{"compound": "3R-ScCuO2", "system": "+1.5% biaxial strain in (11-20), no Poisson relaxation", "method": "HSE06", "remark": "without LO-TO splitting", "highest phonon wavenumber at q = 0 (without LO–TO splitting) [cm^-1]": 668}
{"compound": "As4 Ga3 In2 N1", "space_group": "R3m, No. 160", "system": "biaxial ε∥ = +3%, (0001) plane", "method": "PET-OMat-S (machine-learned potential)", "ΔE vs. the undeformed cell [meV atom⁻¹]": 15.98, "mean in-plane stress σ∥ (positive = tensile) [GPa]": 3.446}
{"compound": "W2RuN", "space_group": "P-6m2", "method": "HSE06", "remark": "without LO-TO splitting", "highest phonon wavenumber at q = 0 (without LO–TO splitting) [cm^-1]": 532}
{"compound": "Br1 Cl1 H2 Na4 O2", "space_group": "Pm, No. 6", "method": "PBEsol", "remark": "doubtful", "hole effective mass (harmonic mean over directions) [m0]": 1.144}